DFT results

## orthorhombic La2InGa3Al4 [Amm2], +0.8% [001] uniaxial strain
PBEsol+SOC results
density of states within about 0.2 eV of the Fermi energy: 0.515 states/eV per atom

## CaTi2Ir2 [I4/mmm], at 7.5 GPa
optB88-vdW results
density of states within about 0.2 eV of the Fermi energy: 0.805 states/eV per atom

## orthorhombic Al5Ga [Cmmm]
WC results
density of states within about 0.2 eV of the Fermi energy: 0.405 states/eV per atom

## trigonal Pd2In3 [P-3m1], -1.2% [0001] uniaxial strain
r²SCAN+SOC results
density of states within about 0.2 eV of the Fermi energy: 0.283 states/eV per atom
ΔE vs. the undeformed cell: 1.178 meV atom⁻¹
uniaxial stress (tension positive): -1.397 GPa

## tetragonal MgCdPt2In2 [P-4m2], (001) biaxial strain, ε = +1%
r2SCAN results
density of states within about 0.2 eV of the Fermi energy: 0.399 states/eV per atom
mean in-plane stress σ∥ (positive = tensile): 1.172 GPa

## tetragonal HfWGe2Si2 [P4mm], fixed NbWGe2Si2 cell
HSE06 results
density of states within about 0.2 eV of the Fermi energy: 0.233 states/eV per atom

## L12 Ni3Sn, (001) biaxial strain, ε = -1.5%
PBEsol results
density of states within about 0.2 eV of the Fermi energy: 0.659 states/eV per atom
mean Fermi velocity ⟨vF⟩: 1.548 10⁵ m/s
ΔE vs. the undeformed cell: 4.904 meV atom⁻¹
mean in-plane stress σ∥ (positive = tensile): -4.446 GPa

## tetragonal SrMgAg5 [I-4m2]
LDA results
remark: doubtful
density of states within about 0.2 eV of the Fermi energy: 0.406 states/eV per atom